Calculated properties

formula; space group; functional; remark; net moment [μB per atom]
Mg3Ga12As14; P3m1; r2SCAN; -; 0.00
Ti3O2N2; No. 65; r2SCAN; -; 0.00
Al3SbTe3; No. 33; r²SCAN+rVV10; -; 0.00
Ti2ZnN MAX phase; -; r2SCAN; -; 0.00
BaCu2O4; No. 65; r²SCAN+U; -; 0.00
purple plague (AuAl2); Fm-3m; r2SCAN; -; 0.00
Ru4Ta5O18; P42/mnm; r2SCAN; the magnetic order is undecided; 0.11
Mg2GaPN4; No. 31; HSE06; -; 0.00